Computed values

## ScGaAl2N4 (space group Pm), biaxially strained by +1.6% in the (001) plane, cell otherwise fixed
mBJ results
remark: doubtful
directionally averaged hole effective mass (harmonic mean): 3.785 m₀